- VNi3P3 [Pbam]: r²SCAN+rVV10 magnetic moment 0.00 μB/atom
- C3 N4 Ti8 [C2/m]: r²SCAN+DMFT at 600 K with a fixed double counting, paramagnetic DMFT-calculated electronic gap of the paramagnet 0.0 eV, m*/m_band (DMFT) 1.13, maximum root-mean-square z component of the instantaneous local moment in DMFT 1.49 μ_B, max. long-lived local moment mz (DMFT, PM phase) 0.03 μ_B
- Al2 Be2 Ge5 Mn4 Ni5 O24 [P1]: r2SCAN shear modulus μ 70 GPa, elastic modulus (E) 185 GPa
- Ni2MoO6 [P42/mnm]: r²SCAN+U crystal density 5.71 g cm⁻³, decomposition energy (negative if stable) 134 meV atom⁻¹